Computed values

Crystal & Symmetry & System & Theory & Remark & Result & measured \\
\hline
cubic vanadium(IV) carbide & - & - & RPBE+U & - & density of states within about 0.4 eV of the Fermi level 0.540 states/eV per atom & - \\
strontium dihydride & Fm$\bar{3}$m, cubic & - & r2SCAN & - & formation energy -0.63 eV/atom & SrH2 (Pnma): formation enthalpy -180.3 kJ/mol (298 K) \\
cubic dilithium sulfide & - & (1 1 0) surface plane, slab thickness = 4.0 Å & BLYP & - & theoretical smallest direct gap 3.441 eV & - \\
GaAlO$_3$ & R3c, rhombohedral & neutral Ga on the Al site (GaAl), 40-atom cell, μ$_i$ = μ$_i$(pure element) & LDA & - & formation energy 3.18 eV & - \\
ordered In$_{0.5}$Ga$_{0.5}$Se & P$\bar{3}$m1, trigonal & two-dimensional (2D) nanosheet, 1 ML & HSE06@PBE & doubtful & electron affinity 3.95 eV & - \\
GaAl3As4 & Cm & (010) surface, 8.0 Å film & HSE06@PBE & - & theoretical band gap 2.28 eV & bulk Ga0.25Al0.75As (alloy, F-43m): band gap 2.0 eV (300 K, indirect, Schottky barrier photoresponse) \\
PbSiC$_2$ & P3m1, trigonal & - & PW91 & - & volume 14.7 Å³/atom & - \\
Al$_4$N$_3$As & Amm2, orthorhombic & - & PBE & - & density 3.497 g/cm³; mean distance to the nearest neighbour 1.991 Å; lattice constant a 3.275 Å; lattice constant b 6.808 Å; lattice constant c 9.578 Å; mean distance from N to its 4 nearest neighbours 1.987 Å & - \\
α-CdSO4 & Pmn21 & - & HSE06@PBE & - & theoretical band gap 4.89 eV & - \\
β-GaInO$_3$ & - & Sn substitutional on Ga (SnGa), site fraction 1/6 & MACE-MPA-0 (machine-learned potential) & - & substitution energy 1.58 eV & - \\
Cu$_2$LaSi$_2$ & I4/mmm, tetragonal & As substitutional on Si (AsSi), site fraction 1/10 & PBEsol & - & substitution energy -0.29 eV & - \\
ordered Cd$_{0.25}$Hg$_{0.25}$Zn$_{0.5}$S & P3m1, trigonal & - & PET-OMAD-S (machine-learned potential) & - & bulk modulus 65 GPa & - \\
ilmenite-type magnesium metagermanate & R$\bar{3}$, rhombohedral & (10$\bar{1}$1) surface plane, slab thickness = 8.2 Å & PBE0@PBE & - & electron affinity 2.85 eV & - \\
NiPdCoFe$_3$ & Cm, monoclinic & (0 1 0) surface plane, slab thickness = 5.4 Å & PBEsol & - & mean distance to the nearest neighbour 2.406 Å; distance between the film's outermost nuclei 3.890 Å; shortest distance between two atoms 2.359 Å & - \\
L12 Pt$_3$Zn & - & (1 1 1) surface plane, slab thickness = 9.1 Å & PBE & - & mean distance to the nearest neighbour 2.736 Å; distance between the film's outermost nuclei 6.900 Å; shortest distance between two atoms 2.725 Å & - \\
Zn$_2$CdO$_3$ & P6$_3$mc, hexagonal & neutral Zn-site vacancy (VZn) (site 1 of 2), 48-atom supercell & r2SCAN & - & mean outward shift of the defect site's first shell of neighbours 0.187 Å; largest shift of a host atom 0.197 Å & - \\